## Si vacancy near the SiO2/4H-SiC(1-100) interface, 1.9 Å into the 4H-SiC from interface 1, at a site bonded to 4 C
HISS results
remark: one site in one model; the same calculation in HSE06 missed its lab check
effective correlation energy U (charge -2): 0.59 eV
effective correlation energy U (charge -3): 0.69 eV